{"compound": "B2 ruthenium aluminide", "system": "(110) surface, 10.5 Å slab", "method": "PBE", "remark": "doubtful: it includes the strain energy of another functional's geometry", "surface energy per unit area [J m-2]": 2.2}
{"compound": "TiTaSi4", "space_group": "F222", "system": "(110) surface, 4.2 Å film", "method": "PBEsol", "remark": "doubtful: it includes the strain energy of another functional's geometry", "surface energy per unit area [J m-2]": 2.3}
{"compound": "Mg1 O2 Zn1", "space_group": "R-3m", "system": "(11-20) surface, 4.5 Å slab", "method": "MACE-MPA-0+D3(BJ) (machine-learned potential)", "surface energy per unit area [J m-2]": 2.2}
{"compound": "PtPdSi2", "space_group": "Pmn21", "system": "(100) surface, 5.3 Å film", "method": "PBEsol", "surface energy per unit area [J m-2]": 1.6}